DFT results

[r²SCAN] (010) Li2In surface (space group Cmcm), terminated by half a layer of Li over Li: electron work function = 2.87 eV
[r²SCAN] (001) ThAu surface (space group Cmcm), terminated by ThAu over ThAu: electron work function = 3.31 eV
[r²SCAN] (001) CaIr2Si2 surface (space group I4/mmm), terminated by half a layer of Ca over Si: electron work function = 2.12 eV
[r²SCAN] (101) ScCo2RuC surface (space group P4/mmm), terminated by CoRu over ScCoC: electron work function = 4.23 eV
[r²SCAN] La5Ru19P12 (space group P-62m), (10-10) surface, ending in Ru over P: electron work function = 3.88 eV
[r²SCAN] (010) Li2BaSi surface (space group Pmmn), terminated by Li over BaSi: electron work function = 2.47 eV
[r²SCAN] Ta2AlC MAX phase (space group P63/mmc), (10-10) surface, ending in half a plane of C over Ta2Al: electron work function = 4.68 eV
[r²SCAN] (110) ZnMn2Se4 surface (space group Fd-3m), terminated by Se over Mn: electron work function = 5.38 eV
[r²SCAN] La3Nb8O24 (space group C2/m), (20-1) surface, ending in O over O and Nb2O2: electron work function = 3.39 eV
[r²SCAN] (10-11) CeGa2 surface (space group P6/mmm), terminated by Ga over Ce: electron work function = 3.64 eV
[r2SCAN+rVV10] Ba4Bi3 (space group I-43d), (211) surface, ending in Ba over Bi: electron work function = 2.87 eV
[r2SCAN+rVV10] (001) NaYbP2S6 surface (space group P-1), terminated by S over S and NaYb: electron work function = 5.08 eV
[r²SCAN] ThRhSn (space group P-62m), (0001) surface, ending in Rh2Sn3 over Th3Rh: electron work function = 4.77 eV
[r²SCAN] (210) Sc2Rh5GaB2 surface (space group P4/mbm), terminated by Sc over Rh (out of Rh3Ga) and Sc: electron work function = 4.27 eV
[r²SCAN] (0001) Laves phase U2Fe3Ge surface, terminated by 3 Fe over U: electron work function = 4.33 eV
[r²SCAN] (110) Mn3AuN surface (space group Pm-3m), terminated by 2 Mn over MnAuN: electron work function = 3.90 eV
[r²SCAN] (001) YRh4ZnIn2 surface (space group P4/mmm), terminated by half a layer of ZnIn over 2 Rh: electron work function = 4.15 eV
[r²SCAN] (001) Mo2RhIr surface (space group Pmm2), terminated by Ir over Mo: electron work function = 5.07 eV
[r²SCAN] (0001) ZrCo3B2 surface (space group P6/mmm), terminated by 3 Co over ZrB2: electron work function = 4.92 eV
[r²SCAN] (10-1) Ca2YIrO6 surface (space group P21/c), terminated by O over O, O and Ca: electron work function = 4.49 eV
[r²SCAN] (001) BaPdIn2Sn surface (space group I4mm), terminated by half a layer of Ba over Pd: electron work function = 1.72 eV
[r²SCAN] (001) SrAgAl6 surface (space group P4/mmm), terminated by Al over 2 Al: electron work function = 4.29 eV
[r²SCAN] (010) Ca2IrO4 surface (space group Cmmm), terminated by half a layer of IrO2 over O: electron work function = 4.61 eV
[r²SCAN] (01-1) AgV2(P2O7)2 surface (space group P-1), terminated by O over P and O: electron work function = 8.03 eV